{"formula": "LiInSiO4", "sg": "Pnma", "xc": "r2SCAN+SOC", "spin-splitting energy ΔE (VB) [meV]": 0.00, "VB spin-splitting coefficient α [eV Å]": 0.00, "conduction-electron spin splitting [meV]": 0.00, "SOC-induced spin-splitting parameter α (conduction band) [eV Å]": 0.00}